Computed values

Calculations on C18H4I4N4S4 (space group P-1, no. 2) with HSE06+D3(BJ) yield a theoretical VBM–CBM gap of 2.12 eV.